First-principles data

According to r2SCAN meta-GGA, the Ru2BaBP (1 0 0) surface (I4mm, No. 107) (film 4.0 angstroms in thickness) has a calculated electronic band gap of 0.0 eV.